First-principles data

Sn2ZrPb3O9 [P4mm]
functional: PBEsol
E_f: -1.8 eV per atom